When gaseous GaClBr2 (name: dibromochlorogallium) is calculated with ωB97X-D3(BJ), the distance between the gallium and chlorine atoms is 2.113 Å, the gallium–bromine distance (centre to ligand) is 2.247 Å, the Br-Ga-Br bond angle is 121 degrees and the bromine–gallium–chlorine angle is 120 degrees.
When gaseous GaCl(NMe2)2⁺ (doublet, cation of: chlorobis(dimethylamido)gallium) is calculated with ωB97X-D3(BJ), the distance between the gallium and chlorine atoms is 2.090 Å, the distance from the Ga centre to the nearest ligand N atom is 1.769 Å, the longest centre–ligand distance r<sub>max</sub>(Ga–N) is 1.970 Å, the smallest angle between Ga–Cl and Ga–N bonds at the same Ga atom is 108 degrees, the ∠(Cl–Ga–N)_max is 134 degrees and the N-Ga-N bond angle is 118 degrees.
We ran PBE0-D3(BJ) on gaseous GaCl3(NMe3) and found that its d(Ga-Cl), centre to ligand is 2.154 Å, its d(Ga-N), centre to ligand is 2.059 Å, its intrinsic atomic orbital charge on the central Ga is 0.75 e and its Bader partial charge on the Ga centre is 1.66 e.
When gaseous GaCl(OH)2⁻ (doublet, anion of: chlorodihydroxogallium) is calculated with ωB97X-D3(BJ), the distance between the gallium and chlorine atoms is 2.315 Å, the distance from the Ga centre to the nearest ligand O atom is 1.860 Å, the longest centre–ligand distance r<sub>max</sub>(Ga–O) is 1.870 Å, the smallest angle between Ga–Cl and Ga–O bonds at the same Ga atom is 104 degrees, the ∠(Cl–Ga–O)_max is 111 degrees and the O-Ga-O bond angle is 105 degrees.
When gaseous GaCl3(py) (name: trichloro(pyridine)gallium) is calculated with ωB97X-D3(BJ), the gallium–chlorine distance (centre to ligand) is 2.154 Å, the distance between the gallium and nitrogen atoms is 2.036 Å, the minimum Cl-Ga-Cl angle is 114 degrees, the maximum Cl-Ga-Cl angle is 116 degrees, the smallest angle between Ga–Cl and Ga–N bonds at the same Ga atom is 102 degrees and the ∠(Cl–Ga–N)_max is 103 degrees.
When gaseous GaClI (name: chloroiodogallium) is calculated with ωB97X-D3(BJ), the distance between the gallium and chlorine atoms is 2.157 Å, the distance between the gallium and iodine atoms is 2.489 Å and the chlorine–gallium–iodine angle is 119 degrees.
When gaseous GaCl2(NHMe) is calculated with PBE0-D3(BJ), the d(Ga-Cl), centre to ligand is 2.116 Å, the d(Ga-N), centre to ligand is 1.781 Å, the intrinsic atomic orbital charge on the central Ga is 0.89 e and the Bader partial charge on the Ga centre is 1.63 e.
When gaseous GaCl(NH2)⁻ (singlet, anion of: amidochlorogallium) is calculated with ωB97X-D3(BJ), the distance between the gallium and chlorine atoms is 2.416 Å, the distance between the gallium and nitrogen atoms is 1.914 Å and the chlorine–gallium–nitrogen angle is 93 degrees.
We ran PBE0-D3(BJ) on gaseous GaCl2(NHtBu) and found that its d(Ga-Cl), centre to ligand is 2.121 Å, its d(Ga-N), centre to ligand is 1.784 Å, its intrinsic atomic orbital charge on the central Ga is 0.86 e and its Bader partial charge on the Ga centre is 1.63 e.
When gaseous GaCl2(NHiPr) is calculated with PBE0-D3(BJ), the d(Ga-Cl), centre to ligand is 2.119 Å, the d(Ga-N), centre to ligand is 1.780 Å, the intrinsic atomic orbital charge on the central Ga is 0.88 e and the Bader partial charge on the Ga centre is 1.63 e.
When gaseous GaCl2(Me-amd) (Me-amd: N,N'-dimethylacetamidinato) is calculated with PBE0-D3(BJ), the d(Ga-Cl), centre to ligand is 2.142 Å, the shortest Ga–N bond distance between the central atom and a ligand is 1.962 Å, the max. Ga-N bond length (central atom to ligand) is 1.965 Å, the intrinsic atomic orbital charge on the central Ga is 0.87 e and the Bader partial charge on the Ga centre is 1.71 e.
When the gas-phase ligand exchange Ga(CH3)3 + SiH2Cl2 → Ga(CH3)2Cl + SiH2ClCH3 is calculated with ωB97X-D3(BJ), the Ga-Cl distance (new bond, first product) is 2.17 Å, the Ga–Cl Mayer bond order in the first product (new bond) is 1.04, the Hirshfeld atomic charge of gallium in product 1 is 0.53 e, the interatomic distance R(Si-C) of the newly created bond in the second product is 1.86 Å, the Mayer bond index for the Si-C bond formed in the second product is 1.13 and the q<sub>Hirshfeld</sub>(Si) in product 2 is 0.35 e.